First-principles data

At the DFT-r2SCAN level, an O atom (bonded to 1 Ga and 3 Zn; 2.93 Å from the defect) at an O vacancy (charge 0; the missing O was bonded to 2 Ga and 2 Zn; nearest metals Ga at 1.5 Å, Zn at 1.8 Å, Zn at 1.9 Å, Ga at 2.4 Å and Zn at 3.5 Å) in a-InGaZnO4 (cooling rate 3 K/ps) (remark: such values missed their lab check; a learned potential made the glass) shows a quadrupole coupling C_Q of ¹⁷O of -3.90 MHz and a field-gradient asymmetry η of 0.14.
At the r2SCAN+rVV10 level, adsorbed H2O on the clean p(2×2)-reconstructed Si0.5Ge0.5(100) surface with buckled dimers (adsorbed without dissociation, 0.82/nm²) (remark: one random arrangement of the alloy) shows a deformation energy of the surface of 0.16 eV, a deformation energy of the adsorbate of 0.02 eV, an interaction energy of the deformed adsorbate and surface of -1.07 eV, a nonlocal dispersion term of the adsorption energy of -0.10 eV, a zero-point energy change on adsorption of 0.10 eV and a highest harmonic wavenumber of the adsorbate of 3681 cm-1.
According to B3LYP-D4/C-PCM, the first transition state in the aqueous cleavage of the Si-H bond of SiH(SiH3)2-H (a cluster model of silicon) by HO2⁻ (keeping its O-O bond) (3 further explicit waters, etchant at 1 mol/L, associative path; at this point: Si-O forms) has a Si-H distance (bond to the leaving group) of 1.539 Å, a magnitude of the imaginary frequency of 77 cm-1, a Si-O distance (forming bond) of 2.195 Å and an angle between the forming bond and the bond to the leaving group of 177 degrees.
At the r2SCAN+rVV10 level, benzotriazole adsorbed on TiN(111), with a full layer of NH in the places of the next N (adsorbed without dissociation, 1.08/nm²) (remark: not checked against measurements; an idealized termination) shows an adsorption energy (negative if bound) of -0.68 eV.
At the r2SCAN on r2SCAN+rVV10 geometries level, a surface Cu atom (bonded to 9 Cu, and to O of the adsorbate; level with the adsorbate-free surface's top heavy atom; one of 6 alike) beside reacted HO2 (split into OH (on Cu) and O (on Cu)) on bare Cu(111) (coverage 1.14 per nm²) (remark: other products may be lower) shows a Bader charge of Cu (ground state) of 0.20 e, a Bader charge of Cu (with the core hole, counting its charge) of 0.69 e and a range of the initial-state Cu 2p3/2 shifts over the like atoms (highest less lowest) of 0.38 eV.
At the PBEsol ΔSCF on r2SCAN+rVV10 geometries level, a C atom (bonded to 2 O and C, and to O of the surface) of intact adsorbed CF3COOH on clean α-Al2O3(0001) (θ = 0.73 nm⁻²) (remark: not checked against measurements; at best metastable, as a reacted form is lower; a bond of the surface opens) shows a core-level C 1s binding-energy shift (relative to C bonded to 2 O and C in gaseous CF3COOH) of -1.58 eV.
According to r2SCAN on HSE06 geometries, Sc on Si's site in diamond cubic Si in Fd-3m (charge 0, spin 1/2, about Cs symmetry, nucleus: Sc with 4 Si at 2.61 to 2.67 Å, part of the defect, 2.67 Å from the atom with the most spin) (remark: transition-metal guests' couplings missed their lab check; sensitive to the k-mesh; rough, as it's sensitive to the k-mesh) has an isotropic ⁴⁵Sc hyperfine coupling a of 69.2 MHz and an axial ⁴⁵Sc hyperfine coupling b (A∥ = a + 2b) of 20.9 MHz.
According to r2SCAN+rVV10, the etch step *Ti + *OH + HF(g) + HF(g) → *Ti-F + HF(g) + H2O(g) (HF turning OH into H2O, with a second HF as the proton's relay) on hydroxylated anatase TiO2(001), with 4.7 terminal OH per nm² (1.28 nm² cell) has a Bader charge of the reacting O atom at the transition state of -1.22 e.
According to harmonic transition-state theory on r2SCAN+rVV10//rev-vdW-DF2, CCHCCHC(ads) → CCHC(ads) + CHC(ads) on TiSi(210) (Si termination, cell axes b < c < a) (remark: the same calculation in rev-vdW-DF2 missed its lab check on barriers; the barrier may be too low, as DFT didn't follow the whole path) has a log10 of the forward rate constant in s⁻¹ (200 °C) of -0.3, a log10 of the forward rate constant in s⁻¹ (300 °C) of 2.1, a log10 of the forward rate constant in s⁻¹ (400 °C) of 3.8 and a log10 of the backward rate constant in s⁻¹ (300 °C, per site at unit coverages) of 4.7.
According to r2SCAN ΔSCF, S_O-F_O in monoclinic hafnia (charge +1, on the O site with 3 Hf at 2.04 to 2.14 Å, atom: F with 3 Hf at 2.19 to 2.32 Å, 5 O at 2.47 to 2.71 Å and 1 S at 2.65 Å, part of the defect) (remark: such values missed their lab check, which had only other elements) has a core-level F 1s binding-energy shift (relative to F on O's site at charge +1) of -0.54 eV, an initial-state part of the F 1s shift (relative to F on O's site at charge +1) of -0.38 eV and a final-state (screening) part of the F 1s shift (relative to F on O's site at charge +1) of -0.16 eV.
According to DFT (LDA), the MoSe2/H-WSTe heterobilayer (AbA CbC stacking, Janus layer Te–W–S, all listed bottom to top) (stacking notation starts at the bottom, capitals mark anions, common in-plane lattice imposed on the layers) (remark: not checked against measurements) has a valence band maximum relative to the vacuum above of -6.052 eV and a conduction band minimum relative to the vacuum above of -5.233 eV.
According to r2SCAN-D4//PBE0-D3(BJ), the gas-phase reaction ZnH2 → Zn + H2 (remark: not checked against measurements) has a reaction enthalpy at 298 K of 5.0 kJ/mol.
At the r2SCAN-D4/SMD//B3LYP-D4 level, the aqueous cleavage of the Sb-O bond of Sb(OH)2-OSb(OH)2 (a cluster model of the native oxide of a III-V compound of Sb) by H2O2 (keeping its O-O bond) (3 additional explicit water molecules, 1 M etchant, associative mechanism) (remark: this method missed its lab check) shows a Gibbs energy barrier at 25 °C (largest rise from the reactants or any minimum reached first) of 49.5 kJ/mol and a log10 of the Eyring rate per bond in s⁻¹ (25 °C, 1 mol/L of etchant) of 4.1.
According to DFT-HSE06, a Si dangling bond (backed by two O and one Si) with added H near the interface of SiO2 on Si0.75Ge0.25(110) strained to Si (1.4 Å from interface 1 on the amorphous SiO2 side) (remark: one site in one model; a lower structure may be missing; this method missed its lab check) has a binding energy (positive if bound) relative to interstitial H 9.5 Å into the Si0.75Ge0.25 (Fermi level at the VBM of Si0.75Ge0.25) of 2.28 eV, a binding energy (positive if bound) relative to interstitial H 9.5 Å into the Si0.75Ge0.25 (Fermi level at mid-gap of Si0.75Ge0.25) of 3.08 eV and a binding energy (positive if bound) relative to interstitial H 9.5 Å into the Si0.75Ge0.25 (Fermi level at the CBM of Si0.75Ge0.25) of 2.69 eV.
At the ωB97M-V/SMD//B3LYP-D4 level, Ga-P bond breaking by HCl(aq) in GaP modeled as a Ga(OH)2(H2O)-PH2 cluster (microsolvated by 3 additional H2O, c(preassociated etchant) = 1 mol/L, entering ligand first adds to the metal center) (remark: this method missed its lab check; includes the metal's uptake of water; the metal may hold too few waters) shows a Gibbs energy of the reactant complex relative to the separated reactants (25 °C) of -28.0 kJ/mol, a Gibbs energy of the first intermediate relative to the separated reactants (with the bond whole and a new group other than water on the metal, 25 °C) of -54.9 kJ/mol, a Gibbs energy of the second transition state relative to the separated reactants (3 H transfers, 25 °C) of 18.7 kJ/mol, a Gibbs energy of the second intermediate relative to the separated reactants (with the bond whole and a new group other than water on the metal, 25 °C) of -34.6 kJ/mol and a Gibbs energy of the product complex relative to the separated reactants (25 °C) of -40.5 kJ/mol.
At the ωB97M-V//ωB97X-D3(BJ) level, the gas-phase dissociation As(OMe)3⁺ → As(OMe)2 + OCH3⁺ (rearranged) (remark: not checked against measurements) shows a dissociation energy at 0 K of 1.42 eV.